Q: What does PBE0-D3(BJ)//ωB97X-D3(BJ) give for the reaction CF3I(g) → CF3(g) + I(g) (remark: not checked against measurements)?
A: The bond dissociation energy at 0 K is 2.22 eV.